Simulation summary

We ran r²SCAN on Ba2DyCu3O7 (space group Pmmm) and found that its C11 is 242 GPa, its C12 is 128 GPa, its C13 is 68.4 GPa, its C22 is 272 GPa, its C23 is 65.2 GPa and its C33 is 164 GPa.
When the cesium molybdenum bromide CsMoBr₆ (space group C2/c, monoclinic) is calculated with r2SCAN+U+rVV10, the C44 is 7.1 GPa, the C55 is 8.8 GPa, the C66 is 7.7 GPa, the C15 is -1.6 GPa, the C25 is 1.7 GPa and the C35 is 0.5 GPa.